First-principles data

The Ru-O pair (Ru on Cu's site and interstitial O) in CuAl2 [I4/mcm] (θ phase structure, 96-site supercell, 5.71 Å apart, sharing no host neighbours, O beside 4 Al) was studied in r2SCAN (remark: not checked against measurements; may not be converged with the k-mesh), where its E_b (positive if bound) equals -0.008 eV.
Within RPBE on rescaled r2SCAN geometries, a pair of substitutional molybdenum (replacing ruthenium) and interstitial nitrogen atoms in Ru [P63/mmc] (96-site supercell, 2.02 Å apart, sharing 4 host neighbours, N beside 5 Ru) (remark: not checked against measurements) is found to have an E_b (positive if bound) of 0.391 eV.